At the optB88-vdW//rev-vdW-DF2 level, splitting of chemisorbed CH3CH2CH2 into adsorbed CH3CH2CH and a hydrogen adatom on Si-terminated Mo5Si3(110) (remark: the same calculation in rev-vdW-DF2 missed its lab check; the barrier may be too low, as DFT didn't follow the whole path) shows a forward barrier E_a,fwd, referenced to the adsorbed reactant of 0.80 eV.
According to RPBE//rev-vdW-DF2, Al(CH3CH(CH2)CH3)Br2* ⟶ AlBr2* + CH3CH(CH2)CH3* over the Al termination of D023-type ZrAl3(110) has a forward barrier E_a,fwd, referenced to the adsorbed reactant of 0.44 eV and an E_TS − E(gas-phase reactant) of -0.54 eV.